Within r²SCAN+U, CuCo2O4 in P-1 is found to have a formation energy from the elements of -1.02 eV atom⁻¹.
Within DFT-r2SCAN, Li₂V₃AlC₂₈S₈ in R3̄ is found to have an average volume per atom of 12.2 Å3/atom.
Within DFT-r2SCAN, MgAl10O16 in R3m is found to have a magnetic moment of 0.00 μB per atom.
Within DFT-PBEsol, Zr₂Nb₄Mn₇(112̄6) surface in R3̄m (nonmagnetic calculation) is found to have a specific surface energy of 2.89 J/m².
Within DFT-r2SCAN, YTi₃N₅ in Cm is found to have a ρ of 4.79 g cm⁻³ and an atomization energy per atom of 6.32 eV atom⁻¹.
Within DFT-r2SCAN, CaBi₂O₆ in P3̄1m is found to have a formation energy from the elements of -1.47 eV atom⁻¹.
TeS₇ in P2₁2₁2₁ was studied in r²SCAN+rVV10, where its K_0 equals 10 GPa.
Within r²SCAN+rVV10, ZrNbMoS₅ in Cm is found to have a ρ of 4.89 g cm⁻³, an energy relative to competing phases of 10 meV/atom and an atomization energy per atom of 5.65 eV atom⁻¹.
Within r²SCAN+rVV10, HBO₂ in P2₁2₁2₁ is found to have a magnetic moment of 0.00 μB per atom.
Within DFT-r2SCAN, PdGa₄O₈ in C2/m is found to have a ρ of 5.87 g cm⁻³ and an atomization energy per atom of 4.64 eV atom⁻¹.
RhAs in Pnma was studied in r²SCAN+rVV10, where its magnetic moment equals 0.00 μB per atom.
Within DFT-r2SCAN, CaLa₂Fe₃Ru₃Ge₆ in I4̄m2 is found to have a calculated E_gap of 0.00 eV.
Within DFT-r2SCAN, CuPtSc₂O₆ in C2/m is found to have a ρ of 6.57 g cm⁻³ and an atomization energy per atom of 5.74 eV atom⁻¹.
Co₃AuO₆ in P2/m was studied in DFT-HSE06, where its calculated direct band gap equals 2.58 eV and its ρ equals 6.41 g cm⁻³.
Mg₂Hf₃Ta₂N₈H₂ in Fmmm was studied in DFT-r2SCAN, where its average volume per atom equals 10.2 Å3/atom.
PtSb₄Si₄Te₁₁(001) surface in P1 was studied in r²SCAN+rVV10, where its specific surface energy equals 0.15 J/m².